SrCuGa₂ (space group Cmcm) was studied in r2SCAN, where its elastic stiffness constant C11 equals 122 GPa, its elastic stiffness constant C12 equals 29.1 GPa, its elastic stiffness constant C13 equals 47.9 GPa, its elastic stiffness constant C22 equals 85.2 GPa, its elastic stiffness constant C23 equals 25.2 GPa and its elastic stiffness constant C33 equals 109 GPa.
Within r2SCAN, Y₂Co₂In₃ (space group C2/m) is found to have an elastic stiffness constant C46 of -2.4 GPa.
Ca₅N₂S₂ (space group C2/m) was studied in r2SCAN, where its elastic stiffness constant C46 equals 7.6 GPa.
Within r2SCAN+rVV10, Ca₂AsP (space group P-6m2) is found to have an elastic stiffness constant C11 of 107 GPa, an elastic stiffness constant C12 of 42.6 GPa, an elastic stiffness constant C13 of 22.0 GPa, an elastic stiffness constant C33 of 90.5 GPa and an elastic stiffness constant C44 of 37.3 GPa.
Sc₂NS (space group P6₃/mmc) was studied in r2SCAN, where its elastic stiffness constant C11 equals 282 GPa, its elastic stiffness constant C12 equals 79.0 GPa, its elastic stiffness constant C13 equals 79.0 GPa, its elastic stiffness constant C33 equals 304 GPa and its elastic stiffness constant C44 equals 116 GPa.
Within r2SCAN, Sc₃ZrSn (space group P2₁/m) is found to have an elastic stiffness constant C11 of 118 GPa, an elastic stiffness constant C12 of 54.8 GPa, an elastic stiffness constant C13 of 49.6 GPa, an elastic stiffness constant C22 of 134 GPa, an elastic stiffness constant C23 of 44.4 GPa and an elastic stiffness constant C33 of 132 GPa.
Sc₃Pt₂AuIn₃ (space group P-62m) was studied in r2SCAN, where its elastic stiffness constant C11 equals 202 GPa, its elastic stiffness constant C12 equals 95.0 GPa, its elastic stiffness constant C13 equals 89.8 GPa, its elastic stiffness constant C33 equals 126 GPa and its elastic stiffness constant C44 equals 61.7 GPa.
Within r2SCAN, TiNb₂Ge₆ (space group C222) is found to have an elastic stiffness constant C44 of 102 GPa, an elastic stiffness constant C55 of 102 GPa and an elastic stiffness constant C66 of 119 GPa.
Within r2SCAN, Cs₂NaVO₄ (space group P2₁/m) is found to have an elastic stiffness constant C44 of 16.2 GPa, an elastic stiffness constant C55 of 20.7 GPa, an elastic stiffness constant C66 of 8.1 GPa, an elastic stiffness constant C15 of 1.5 GPa, an elastic stiffness constant C25 of 1.2 GPa and an elastic stiffness constant C35 of 4.5 GPa.
Within r2SCAN, AuIn₄ (space group Ccce) is found to have an elastic stiffness constant C11 of 69.5 GPa, an elastic stiffness constant C12 of 43.9 GPa, an elastic stiffness constant C13 of 43.7 GPa, an elastic stiffness constant C22 of 71.7 GPa, an elastic stiffness constant C23 of 40.3 GPa and an elastic stiffness constant C33 of 67.9 GPa.
Within r2SCAN+rVV10, Ag₂CuSnSe₄ (space group I-4) is found to have an elastic stiffness constant C16 of -0.5 GPa.
Ca₂Pt₄Ga₃Al (space group P-4m2) was studied in r2SCAN, where its elastic stiffness constant C11 equals 144 GPa, its elastic stiffness constant C12 equals 100 GPa, its elastic stiffness constant C13 equals 105 GPa, its elastic stiffness constant C33 equals 177 GPa, its elastic stiffness constant C44 equals 43.5 GPa and its elastic stiffness constant C66 equals 51.4 GPa.
Within r2SCAN, Zr4NbFe5 (space group P4/mmm) is found to have an elastic stiffness constant C11 of 267 GPa, an elastic stiffness constant C12 of 77.4 GPa, an elastic stiffness constant C13 of 80.5 GPa, an elastic stiffness constant C33 of 260 GPa, an elastic stiffness constant C44 of 37.3 GPa and an elastic stiffness constant C66 of 40.4 GPa.
La₃FeAlS₇ (space group P6₃) was studied in r2SCAN, where its elastic stiffness constant C11 equals 102 GPa, its elastic stiffness constant C12 equals 45.4 GPa, its elastic stiffness constant C13 equals 48.3 GPa, its elastic stiffness constant C33 equals 66.2 GPa and its elastic stiffness constant C44 equals 34.1 GPa.
Within r2SCAN, La₃Ni₂Zn₂ (space group C2/m) is found to have an elastic stiffness constant C44 of 21.3 GPa, an elastic stiffness constant C55 of 13.2 GPa, an elastic stiffness constant C66 of 3.9 GPa, an elastic stiffness constant C15 of 4.0 GPa, an elastic stiffness constant C25 of 5.6 GPa and an elastic stiffness constant C35 of 4.6 GPa.
AlW₂MoO₈ (space group P2/c) was studied in r2SCAN+U, where its elastic stiffness constant C11 equals 382 GPa, its elastic stiffness constant C12 equals 157 GPa, its elastic stiffness constant C13 equals 174 GPa, its elastic stiffness constant C22 equals 325 GPa, its elastic stiffness constant C23 equals 171 GPa and its elastic stiffness constant C33 equals 268 GPa.
Within r2SCAN, Fe₅Pt₃ (space group Cmmm) is found to have an elastic stiffness constant C11 of 259 GPa, an elastic stiffness constant C12 of 184 GPa, an elastic stiffness constant C13 of 160 GPa, an elastic stiffness constant C22 of 226 GPa, an elastic stiffness constant C23 of 193 GPa and an elastic stiffness constant C33 of 247 GPa.
Within r2SCAN, TiTa₃S₆ (space group P6₃22) is found to have an elastic stiffness constant C11 of 229 GPa, an elastic stiffness constant C12 of 56.1 GPa, an elastic stiffness constant C13 of 49.8 GPa, an elastic stiffness constant C33 of 162 GPa and an elastic stiffness constant C44 of 68.6 GPa.
CaNbO3 (space group P-1) was studied in r2SCAN, where its elastic stiffness constant C11 equals 237 GPa, its elastic stiffness constant C12 equals 118 GPa, its elastic stiffness constant C13 equals 86.2 GPa, its elastic stiffness constant C22 equals 243 GPa, its elastic stiffness constant C23 equals 90.1 GPa and its elastic stiffness constant C33 equals 211 GPa.
Zr6C2N (space group P42/mnm) was studied in r2SCAN, where its elastic stiffness constant C11 equals 258 GPa, its elastic stiffness constant C12 equals 142 GPa, its elastic stiffness constant C13 equals 95.9 GPa, its elastic stiffness constant C33 equals 328 GPa, its elastic stiffness constant C44 equals 100 GPa and its elastic stiffness constant C66 equals 116 GPa.
Within r2SCAN, LaYRhGa (space group Amm2) is found to have an elastic stiffness constant C11 of 94.2 GPa, an elastic stiffness constant C12 of 58.1 GPa, an elastic stiffness constant C13 of 68.8 GPa, an elastic stiffness constant C22 of 85.5 GPa, an elastic stiffness constant C23 of 52.4 GPa and an elastic stiffness constant C33 of 130 GPa.
CaPdZn₂Ge (space group Imm2) was studied in r2SCAN, where its elastic stiffness constant C44 equals 26.1 GPa, its elastic stiffness constant C55 equals 24.7 GPa and its elastic stiffness constant C66 equals 19.7 GPa.
Within r2SCAN+U, Cu₂Co(AsO₄)₂ (space group P-1) is found to have an elastic stiffness constant C24 of 8.3 GPa, an elastic stiffness constant C25 of 11.6 GPa, an elastic stiffness constant C26 of -28.6 GPa, an elastic stiffness constant C34 of 31.5 GPa, an elastic stiffness constant C35 of 33.4 GPa and an elastic stiffness constant C36 of -11.2 GPa.
Sn₄Te₅ (space group P-3m1) was studied in r2SCAN+rVV10, where its elastic stiffness constant C11 equals 62.4 GPa, its elastic stiffness constant C12 equals 23.9 GPa, its elastic stiffness constant C13 equals 27.8 GPa, its elastic stiffness constant C33 equals 42.0 GPa, its elastic stiffness constant C44 equals 10.5 GPa and its elastic stiffness constant C14 equals -5.5 GPa.